Calculations on interstitial Cl in amorphous In-Ga-Zn-O with an In:Ga:Zn atomic ratio of 1:1:4 (charge -1, as a chloride ion, with Cl bonded to Zn at 2.32 Å, Zn at 2.67 Å) with r2SCAN meta-GGA (remark: a learned potential made the glass) yield a highest harmonic LVM wavenumber of the defect in a rigid host of 244 cm^-1 and a Bader charge on that Cl atom of -0.69 e.

Calculations on the Cd–Si complex (Cd_{In}–Si_{In}) in indium phosphide (in the q = 0 charge state) with r2SCAN meta-GGA (remark: such values missed their lab check, which had only other elements; one k-point can split like atoms by about 0.3 eV) yield a P 2p initial-state CLS (binding-energy scale, perfect-crystal reference) of one atom at a distance of 4.4 Å from the defect centre of -0.31 eV, an In 3d initial-state CLS (binding-energy scale, perfect-crystal reference) of one atom at a distance of 4.6 Å from the defect centre of 0.16 eV and an initial-state contribution to the In 3d XPS binding-energy shift from the pristine crystal, averaged over 4 atoms 5.4 Å from the defect centre of 0.18 eV.

Calculations on a substitutional Ti impurity at the Ga site in gallium phosphide (N↑ − N↓ equivalent to 1 μB at q = 0 and 2 μB at q = -1) with HSE06 hybrid DFT (remark: such values missed their lab check) yield a Franck–Condon energy EFC in final charge state 0, from the ground-state geometry of initial charge state -1 of 0.10 eV, a Huang-Rhys parameter for charge state 0, from the relaxed geometry of charge state -1 of 3.6, an effective mode energy in charge state 0, one-dimensional 0/-1 configuration coordinate of 24 meV, a Franck–Condon energy EFC in final charge state -1, from the ground-state geometry of initial charge state 0 of 0.10 eV, a Huang-Rhys parameter for charge state -1, from the relaxed geometry of charge state 0 of 3.5 and an effective mode energy in charge state -1, one-dimensional 0/-1 configuration coordinate of 25 meV.

With DFT (PBEsol), we obtain for a periodically ordered alloy containing 1 Si_N per 8 N lattice sites in titanium nitride (Fm-3m) (neutral Ti8N7Si cell of symmetry Fm-3m, in tension along [100], other stresses relaxed) a true axial stress σt under 1% tensile strain of 4.77 GPa, a true axial stress σt under 2.5% tensile strain of 11.0 GPa, a true axial stress σt under 5% tensile strain of 19.1 GPa, a true axial stress σt under 7.5% tensile strain of 24.9 GPa, a true axial stress σt under 10% tensile strain of 28.7 GPa and a true axial stress σt under 12.5% tensile strain of 30.5 GPa.

Calculations on cadmium sulphide (F-43m) (under [100] uniaxial tensile stress) with r2SCAN meta-GGA yield a lateral strain in the [010] direction at 15% elongation of -5.9 %, a lateral strain in the [010] direction at 17.5% elongation of -6.7 %, a lateral strain in the [010] direction at 20% elongation of -7.4 % and a lateral strain in the [010] direction at 22.5% elongation of -8.1 %.

Calculations on the Al–H complex (Al_{Si}–H_{i}) in zircon (ZrSiO4) (charge -1, spin 1/2, about C1 symmetry, nucleus: Al with 4 O at 1.71 to 1.78 Å, part of the defect, 3.86 Å from the atom with the most spin) with r2SCAN on HSE06 geometries (remark: this charge is never the stable one) yield an aluminum-27 nuclear quadrupole coupling eQV_zz/h of -11.4 MHz and a Voronoi spin population of the atom of 0.001 electrons.

Calculations on HfO2:(Y,H) in the polar Pca2₁ phase, 6.25% cation-site Y and 3.12% anion-site H (cell and ions relaxed to zero stress, single Hf30Y2O62H2 SQS cell, single-domain state, 1 along the long axis, 3 along P measured from the fluorite phase) with DFT-LDA (remark: not checked against measurements) yield an elastic stiffness constant C44 of 92 GPa, an elastic stiffness constant C55 of 94 GPa and an elastic stiffness constant C66 of 133 GPa.

With HSE06 hybrid DFT, we obtain for a substitutional C impurity at the S site in zincblende zinc sulphide (F-43m) an emission FWHM at 300 K for hole capture in charge state -2 of 0.40 eV.

With r2SCAN meta-GGA, we obtain for the P–vacancy complex (P_{Ge}–V_{Ge}) in α-quartz germania (P3121) (charge -1, atom: Ge with 5 O at 1.77 to 1.94 Å, 3.1 Å from the defect) a ground-state q_Bader(Ge) of 2.56 e and a change in Ge Bader charge relative to the perfect crystal of 0.04 e.

With PBEsol + defect scattering theory, we obtain for the N–vacancy complex (N_{i}–V_{Si}) in osmium monosilicide (Pm-3m) (remark: not checked against measurements; spin-orbit coupling would change it) a residual resistivity per atomic percent in the dilute limit of 16.1 μΩ cm per at.%.

Calculations on B at the Σ5 (310)[001] symmetric tilt grain boundary in bcc W (at interstitial sites, 6.3 atoms nm⁻² of solute) with r2SCAN + Landauer transport (remark: this method missed its lab check on pure metals' clean boundaries; the solute changed the boundary's structure; may not be converged) yield a solute-induced increase in specific grain boundary resistance of 1.17 fΩ m², a specific resistance (resistance × area) of 2.31 fΩ m², an average reflection probability R of 66.7 % and a ballistic Landauer conductance per unit area of 0.2892 ×10¹⁵ S/m².

With r2SCAN meta-GGA, we obtain for the Ga–Na complex (Ga_{Si}–Na_{i}) in alpha-quartz silica (P3221) (lowest-energy structure taken separately for each charge) (remark: not checked against measurements) a P_min (q = 0), lowest principal value of the elastic dipole tensor Pij (P > 0 for expansion) of 2.9 eV, a middle principal value of the elastic dipole tensor Pij at q = 0 (positive = expands the crystal) of 4.4 eV and a highest principal component of the elastic dipole tensor, P_max (charge state 0, positive for expansion of the host) of 10.4 eV.

With r2SCAN meta-GGA, we obtain for O vacancy with added N near the amorphous SiO2/amorphous InGaZnO4 interface (model 2) (1.2 Å into the a-InGaZnO4 from interface 1) (remark: one site in one model; one charge is only metastable; the defect moves or rebonds away from this site; a nearby site is lower; a lower state of another sort isn't counted; includes a wider rearrangement of the stack; an unsure charge correction; its depth differs with its charge; the same calculation in HSE06 missed its lab check) a thermodynamic charge-state transition energy (+4/+3) measured from the valence band top of amorphous InGaZnO4 of 2.55 eV.

Calculations on the Zr–H complex (Zr_{Hf}–H_{i}) in ferroelectric orthorhombic hafnia (defect charge +1, C1 point symmetry) with r2SCAN meta-GGA yield a bond length r(H–O) in the defect centre of 0.974 Å, a H...O separation between the hydrogen of the defect and the closest acceptor it points towards of 1.975 Å and a total spin magnetic moment of 0 μB.

With HSE06 hybrid DFT, we obtain for N on O's site next to Sn on Ga's site in beta-Ga2O3 (C2/m) (charge +1, spin 1/2, on the Ga site with 6 O at a mean 2.00 Å and the O site with 3 Ga at a mean 1.87 Å, about Cs symmetry, nucleus: O with 3 Ga at 1.82 to 1.95 Å, 2.93 Å from the atom with the most spin, mean of 2 alike) a smallest-magnitude principal value of the ¹⁷O hyperfine tensor of 1.13 MHz, an oxygen-17 hyperfine interaction tensor eigenvalue with the middle absolute value of 1.25 MHz, a ¹⁷O HFC principal value Aii (greatest in magnitude) of -5.95 MHz and an A_iso^core(¹⁷O) of 1.73 MHz.

With DFT (PBEsol), we obtain for diffusion of the interstitial H along the Σ19 (331)[1-10] symmetric tilt grain boundary in diamond-cubic Si (defect charge -1) (remark: not checked against measurements; no finite-size charge correction) an Em along [1-10] of 0.14 eV.

Calculations on a Ga atom (bonded to 4 O at 1.83 to 1.97 Å) in amorphous In-Ga-Zn oxide (In:Ga:Zn = 3:1:1) (defect-free, quenched sample 5) with r2SCAN meta-GGA (remark: such values missed their lab check; a learned potential made the glass) yield a ⁷¹Ga quadrupole coupling C_Q (eQV_zz/h) of 23.1 MHz and a quadrupolar asymmetry parameter ηQ of 0.23.

With HSE06 on r2SCAN geometries, we obtain for a Zn atom (bonded to 4 O at 1.93 to 2.05 Å) in amorphous In-Zn oxide (In:Zn = 1:3) (defect-free, quenched sample 5) (remark: such values missed their lab check; a learned potential made the glass; the sign means little, as η is near 1) a ⁶⁷Zn quadrupolar coupling constant C_Q of 21.5 MHz.

Calculations on the etch step *TiCl2 + HF(g) → *TiCl2-F + H (on 1 O), where F is shared with Ti (HF splitting its H-F bond) on (110)-oriented rutile TiO2 whose chlorinated surface holds 2.6 terminal and 2.6 bridging Cl ligands per square nanometre (reactant geometry around one Ti of the site: r(Ti-O) = 1.83, 1.84, 1.96, 2.01 Å, r(Ti-Cl) = 2.47, 2.50 Å, in-plane cell area 1.15 nm²) with RPBE//r2SCAN+rVV10 (remark: not checked against measurements; a higher saddle may lie on the way; includes the strain of a crowded layer; other bonds change too; sensitive to the slab's thickness; the product isn't quite the equation's; the saddle covers only a later part of the step; the saddle covers only part of the step) yield a reverse barrier of 0.97 eV.

With r2SCAN+rVV10, we obtain for a single Al adatom on Al(111) with 25% of the surface-layer atoms replaced by Mo (remark: this method missed its lab check on metal adatoms; the slab's magnetism may be an artefact; the added element's arrangement is assumed) an adsorption energy referenced to the isolated gas-phase atom (negative if bound) of -2.905 eV.

Calculations on the aqueous reaction H3PO4 + Ga(OH)2(NHGaF2(H2O))(H2O) → P(O)(OH)2(OGaF2(H2O)) + Ga(OH)2(NH2)(H2O) (in pure water, 1 M undissociated molecules, continuum solvation only) with ωB97M-V/C-PCM//B3LYP-D4 (remark: checked against only a few measurements) yield a Gibbs free energy change for the reaction at 25 °C of -28.9 kJ mol⁻¹.

Calculations on Cu3Sn (Pmmn) (D0a structure, axes b < c < a, in tension along [001], other stresses relaxed) with r2SCAN meta-GGA (remark: this method missed its lab check) yield an ideal strength in tension (first peak of the true stress vs. strain curve) of 7.19 GPa and a theoretical strength as a fraction of the modulus of elasticity E of 0.080.

Calculations on an O atom (bonded to 3 In and 1 Zn; 3.05 Å from the defect) at an O vacancy (charge 0; the missing O was bonded to 1 In and 2 Ga; nearest metals Ga at 1.1 Å, Ga at 1.7 Å, In at 2.6 Å, In at 3.0 Å and Zn at 3.3 Å) in amorphous 2:1:1 indium-gallium-zinc oxide with r2SCAN meta-GGA (remark: not checked against measurements; a learned potential made the glass; with the core hole its sign may differ) yield an initial-state O 1s binding energy relative to the average for oxygen in the defect-free film of -0.37 eV and an O 1s binding energy shift without final-state effects, relative to the same atom in the absence of the defect of -0.04 eV.

With HSE06 ΔSCF on r2SCAN geometries, we obtain for a Zn atom (neighbours O at 1.83, 1.88 and 1.89 Å; nearest metal Zn at 2.99 Å; 2.62 Å from the defect) at an O vacancy (charge +2; the missing O was bonded to 4 Zn; nearest metals Zn at 2.1 Å, Zn at 2.6 Å, Zn at 2.8 Å, Zn at 2.9 Å and Ga at 3.5 Å) in amorphous In-Ga-Zn oxide (In:Ga:Zn = 1:3:6) (remark: not checked against measurements; a learned potential made the glass; without the cell's charged background, about 0.2 eV higher per unit of positive charge) a Zn 2p binding energy relative to the average for zinc in the defect-free film of 0.81 eV.

With LC-ωPBE-D3(BJ)/SMD//B3LYP-D4 with no outer waters and a literature proton hydration energy, we obtain for H⁺ release from aqueous [Cr(C6H4O2)(H2O)4]⁺ to form dissolved [Cr(C6H4O2)(OH)(H2O)3] (ligand, in any protonation state: catecholate) (remark: the same calculation in ωB97M-V/SMD missed its lab check; the method's mean absolute error on like measurements is 4.1 log units) an ionisation constant pKa at 25 °C of 6.2.

With r2SCAN meta-GGA, we obtain for a strontium oxide(110) slab (Fm-3m) (slab thickness 16.4 Å, 1×1 surface unit cell, geometry optimized, interplanar distance at the cut 1.82 Å, mixed Sr/O termination on both faces, Sr at depth 1.67 Å from the uppermost atom) an out-of-plane displacement Δz from the bulk site (positive outward) of 0.05 Å, a lateral atomic relaxation from the bulk-truncated position of 0.00 Å, a Bader charge of 1.51 e and a shortest strontium-oxygen distance of 2.404 Å.

Calculations on the vapor-phase conversion of Hf(CH3)I3 and Al(CH3)3 into Hf(CH3)2I2 and Al(CH3)2I by exchange of ligands with collision-limit rate theory on r2SCAN-D4//ωB97X-D3(BJ) (remark: not checked against measurements; no saddle was found, and the real rate may be far lower) yield an upper limit to log₁₀ k at 100 °C (high-pressure limit, k in cm³ molecule⁻¹ s⁻¹) of -11.4, an upper limit to log₁₀ k at 200 °C (high-pressure limit, k in cm³ molecule⁻¹ s⁻¹) of -10.7, an upper limit to log₁₀ k at 300 °C (high-pressure limit, k in cm³ molecule⁻¹ s⁻¹) of -10.3 and an upper limit to log₁₀ k at 400 °C (high-pressure limit, k in cm³ molecule⁻¹ s⁻¹) of -10.0.

Calculations on a substitutional Co impurity at the Al site in rhombohedral perovskite LAO (total magnetic moment 0 μB for q = 0 and 1 μB for q = -1, metastable configuration at q = -1) with HSE06 hybrid DFT (remark: a lower electronic state was found; such values missed their lab check) yield a PL band width W(0 K) for electron capture by the 0 state of 0.65 eV and an emission FWHM at 0 K for hole capture in charge state -1 of 0.61 eV.

With RPBE, we obtain for the Mg–vacancy pair moving on the Ni sublattice in nickel (path: the lowest for long-range travel) (remark: this method missed its lab check) a lowest eigenvalue of the saddle-point elastic dipole tensor relative to the orientation-averaged ground state (positive for lattice expansion) of -2.1 eV, an intermediate principal value of the saddle-point elastic dipole tensor relative to the orientation-averaged ground state (positive = expansive) of 0.7 eV and a highest principal value of the activation elastic dipole tensor (saddle point minus orientation-averaged ground state, positive for expansion) of 7.5 eV.

Calculations on the reaction Sc(py)2* + 3 F* → Sc vacancy + ScF3(py)2(g) (py = pyridine) at a top Sc atom (originally bonded to 6 F) on six-coordinated surface site of ScF3(100) (surface unit cell of 1.62 nm²) with ωB97M-V//r2SCAN+rVV10 (remark: not checked against measurements; a state may be metastable; includes a rearrangement of the surface; the vacancy's form may be peculiar to r2SCAN+rVV10) yield a desorption energy (E_des) of the etch product of 4.67 eV.

With harmonic transition-state theory on optB88-vdW//rev-vdW-DF2, we obtain for the splitting of adsorbed SiI3 into adsorbed SiI2 and one iodine adatom on the silicon-terminated (10-11) plane of hexagonal MoSi2 (remark: the same calculation in rev-vdW-DF2 missed its lab check on barriers; the surface itself rearranges; an adsorbate has partly split; further bonds break past the saddle) a log₁₀ of the forward rate constant kf (s⁻¹) at 200 °C of 12.1, a log₁₀ of the forward rate constant kf (s⁻¹) at 300 °C of 12.2 and a log₁₀ of the forward rate constant kf (s⁻¹) at 400 °C of 12.3.

With r2SCAN meta-GGA, we obtain for a substitutional fluorine impurity (F_O) in an amorphous oxide of Ga and Zn in the atomic ratio 5:1 (q = +1, Ga–F–Zn bridging fluoride, 1.97 Å to Ga and 2.11 Å to Zn) (remark: a learned potential made the glass) a highest harmonic LVM wavenumber of the defect in a rigid host of 416 cm^-1 and a Bader charge on that F atom of -0.81 e.